{"compound": "Ba2ZnO3", "space_group": "Immm, orthorhombic", "system": "+2% [100] uniaxial strain, lateral dimensions fixed", "method": "DSH", "theoretical minimum vertical band gap [eV]": 3.211}
{"compound": "BAl4P4As", "space_group": "I-4", "method": "DD-r²SCANH", "theoretical minimum vertical band gap [eV]": 2.639}
{"compound": "MgCdZn4O6", "space_group": "P3, trigonal", "system": "(0001)-plane biaxial strain: +3%", "method": "HSE06", "theoretical minimum vertical band gap [eV]": 2.552, "total energy per atom referenced to zero strain [meV atom⁻¹]": 13.21, "mean in-plane stress σ∥ (positive = tensile) [GPa]": 5.488}
{"compound": "WMo3SSe7", "space_group": "P3m1, trigonal", "method": "HSE06", "theoretical minimum vertical band gap [eV]": 1.190}